Computed values

r²SCAN run on Al2SnO4 [Cm, no. 8] finished: mean atomic volume = 13.6 Å3/atom
HSE06 run on Ba2GaSbO6 [Fm-3m] finished: calculated bandgap = 2.10 eV
r2SCAN+rVV10 run on GeNb2Mo2S8 [Cmce, no. 64] finished: mean atomic volume = 19.1 Å3/atom
r2SCAN+rVV10 run on Nb2SiS6 [P-3m1, no. 164] finished: enthalpy of formation = -1.03 eV per atom
r²SCAN run on Co2HfGe [Cmcm], (130) surface finished: surface energy per unit area = 2.14 J/m^2
r²SCAN run on Y2Si2O7 [Fd-3m] finished: enthalpy of formation = -3.35 eV per atom
r2SCAN+rVV10 run on V6WSe10S4 [R3, no. 146] finished: calculated bandgap = 0.00 eV
HSE06 run on Cs3Mg2F7 [I4/mmm] finished: calculated smallest direct band-gap energy E_g,dir = 8.87 eV
r²SCAN run on HfRu4Ge2 [P42/mnm] finished: net magnetic moment μ = 0.00 μB/atom
r²SCAN run on Ba4Sr4Y4Al3SiO17N2F [Cm, no. 8] finished: crystallographic density D_x = 5.50 g/cm³, signed distance to the hull of all other phases (positive above) = 60 meV per atom, cohesive energy = 6.11 eV per atom
r2SCAN+rVV10 run on K2(SH)(SeH) [Pm, no. 6], (011) surface finished: surface energy per unit area = 0.19 J/m^2
r2SCAN+rVV10 run on Sc2HfPt3SnSb2 [Cmc21, no. 36] finished: net magnetic moment μ = 0.00 μB/atom
r²SCAN run on layered perovskite Ca3Ti2O7, (100) surface finished: surface energy per unit area = 0.92 J/m^2
r²SCAN run on Ba3P2Te6 [R-3c, no. 167] finished: K_0 = 23 GPa
r2SCAN+rVV10 run on Sb3NF6 [Pbcm, no. 57] finished: enthalpy of formation = -1.95 eV per atom
r2SCAN+rVV10 run on BiInSe2 [P21/m, no. 11] finished: mean atomic volume = 27.4 Å3/atom
r²SCAN run on Cu3Cr2IrO6 [C2/m, no. 12] finished: mean atomic volume = 11.2 Å3/atom
r²SCAN run on CuHf2N3 [R-3m, no. 166] finished: crystallographic density D_x = 9.94 g/cm³, signed distance to the hull of all other phases (positive above) = 34 meV per atom, cohesive energy = 6.59 eV per atom
r²SCAN run on cubic PbTiO3 [Pm-3m, no. 221] finished: shear modulus of elasticity = 103 GPa, elastic modulus (E) = 263 GPa [measured: PbTiO3 (P4mm): Young's modulus 81 GPa (298 K)]
r2SCAN+rVV10 run on H2SiCO [I212121, no. 24] finished: mean atomic volume = 9.5 Å3/atom
r²SCAN run on CoBe12 [I4/mmm, no. 139] finished: mean atomic volume = 8.0 Å3/atom
r2SCAN+rVV10 run on AlSbTe3 [R3m, no. 160] finished: enthalpy of formation = -0.27 eV per atom
r²SCAN run on K2Pt8P [Amm2, no. 38], (011) surface finished: surface energy per unit area = 1.19 J/m^2
r2SCAN+rVV10 run on SrAg2GeS4 [I222], (100) surface finished: surface energy per unit area = 0.45 J/m^2